perovskite KTaO3, (001) film at -2% biaxial strain, space group P4mm, pseudocubic axes a ≤ b; r²SCAN+rVV10 (remark: not checked against measurements); mean Ta polar displacement along the a axis 0.000 Å; mean Ta polar displacement along the b axis 0.000 Å; c component of the average Ta polar displacement 0.124 Å